Simulation summary

* orthorhombic Ti3B4(001) on β-ZrMo2O8(001): r2SCAN+rVV10 (remark: this method failed a lab check: work of separation) ideal work of separation 2.88 J m-2
* P-3m1 Sm2O2S(0001) on Pn-3m SiC2N4(110): r2SCAN+rVV10 ideal work of separation 0.72 J m-2, shortest nearest-neighbour distance across the interface 1.63 Å, interfacial dipole shift -1.43 eV
* hexagonal PdTe(10-10) on cubic FeCo(110): r2SCAN+rVV10 ideal work of separation 2.02 J m-2, shortest nearest-neighbour distance across the interface 2.52 Å, Φ(PdTe) − Φ(FeCo) -0.04 eV
* δ-Ni2Si(100) on orthorhombic GeAsSe(001): r2SCAN+rVV10 (remark: this method failed a lab check: work of separation) ideal work of separation 1.66 J m-2
* tetragonal BaO2(001) on tetragonal MgSiAs2(001): r2SCAN+rVV10 ideal work of separation 0.24 J m-2, shortest nearest-neighbour distance across the interface 2.89 Å, interfacial dipole shift -0.31 eV
* Pmc21 ScAlN2(100) [wurtzite (11-20)] on I-42d ZnSnSb2(110): r2SCAN+rVV10 ideal work of separation 1.03 J m-2, shortest nearest-neighbour distance across the interface 1.96 Å, interfacial dipole shift -2.27 eV
* chalcopyrite ZnSnSb2(100) on rhombohedral CuAlO2(01-12): r2SCAN+rVV10 ideal work of separation 0.38 J m-2, shortest nearest-neighbour distance across the interface 2.80 Å, interfacial dipole shift -0.04 eV
* Pm-3m LaAlO3(100) on Pmc21 AlGaN2(100) [wurtzite (11-20)]: r2SCAN+rVV10 ideal work of separation 3.03 J m-2, shortest nearest-neighbour distance across the interface 1.84 Å, interfacial dipole shift -1.50 eV
* orthorhombic CrB(010) on cubic TmAu(110): r2SCAN+rVV10 ideal work of separation 3.54 J m-2, shortest nearest-neighbour distance across the interface 2.51 Å, Φ(CrB) − Φ(TmAu) 0.57 eV
* trigonal Si3N4(10-10) on cubic CaF2(110): r2SCAN+rVV10 ideal work of separation 1.81 J m-2, shortest nearest-neighbour distance across the interface 1.62 Å, interfacial dipole shift 1.44 eV
* Pm-3m FeRh(110) on Fm-3m Co2MnSn(110): r2SCAN+rVV10 ideal work of separation 4.00 J m-2, shortest nearest-neighbour distance across the interface 2.59 Å, Φ(FeRh) − Φ(Co2MnSn) 0.33 eV
* Pnma NiSi(001) on Pm-3n Nb3Ge(100): r2SCAN+rVV10 ideal work of separation 4.20 J m-2, shortest nearest-neighbour distance across the interface 2.46 Å, Φ(NiSi) − Φ(Nb3Ge) 0.84 eV
* orthorhombic Pd3B(010) on monoclinic ScAl3N4(010) [wurtzite (11-20)]: r2SCAN+rVV10 (remark: this method failed a lab check: work of separation) ideal work of separation 2.13 J m-2
* F-43m GaAs(100) on P4/nmm Ba2OTe(001): r2SCAN+rVV10 ideal work of separation 0.51 J m-2, shortest nearest-neighbour distance across the interface 2.68 Å, interfacial dipole shift 1.30 eV
* Fe2P-type Pd2Si(10−11) with a TiN(001) overlayer: r2SCAN+rVV10 ideal work of separation 1.70 J m-2, Wad (capped at 2γ_metal) 1.70 J m-2, equilibrium wetting angle θeq 92 °, interface spacing 2.03 Å
* Fm-3m TaN(100) on P4/nmm SrHBr(001): r2SCAN+rVV10 (remark: this method failed a lab check: work of separation) ideal work of separation 0.12 J m-2
* cubic SrPd2(111) on cubic RuAl(111): r2SCAN+rVV10 ideal work of separation 2.71 J m-2, shortest nearest-neighbour distance across the interface 2.42 Å, Φ(SrPd2) − Φ(RuAl) -1.54 eV
* α-Pt2Si(100) on tetragonal Cu2ZnGeS4(110): r2SCAN+rVV10 (remark: this method failed a lab check: work of separation) ideal work of separation 1.25 J m-2
* hexagonal Sc5Ge3(10-11) on β-MoTe2(001): r2SCAN+rVV10 ideal work of separation 1.15 J m-2, shortest nearest-neighbour distance across the interface 2.76 Å, Φ(Sc5Ge3) − Φ(MoTe2) -1.42 eV
* tetragonal AlInAs2(112) [zincblende (110)] on cubic ZnGa2O4(110): r2SCAN+rVV10 ideal work of separation 1.36 J m-2, shortest nearest-neighbour distance across the interface 1.80 Å, interfacial dipole shift -0.20 eV
* trigonal Sb2Te(0001) on ferroelectric orthorhombic ZrO2(100): r2SCAN+rVV10 (remark: this method failed a lab check: work of separation) ideal work of separation 0.40 J m-2
* tetragonal Ti5Si4(001) on wurtz-stannite AgCd2GaS4(100): r2SCAN+rVV10 (remark: this method failed a lab check: work of separation) ideal work of separation 2.03 J m-2
* Pnma GeSe(001) on Fd-3m La2Zr2O7(110): r2SCAN+rVV10 ideal work of separation 0.65 J m-2, shortest nearest-neighbour distance across the interface 1.87 Å, interfacial dipole shift 1.47 eV
* tetragonal WSi2(101) on orthorhombic Zn2SnO4(100) [spinel (110)]: r2SCAN+rVV10 (remark: this method failed a lab check: work of separation) ideal work of separation 2.20 J m-2